{"formula": "WTiSiGe3", "sg": "C2", "xc": "GAM", "remark": "doubtful: it relaxed to a cell whose proportions differ from the given one's by over 8%", "density of states within about 0.4 eV of the Fermi energy [states/eV per atom]": 0.451}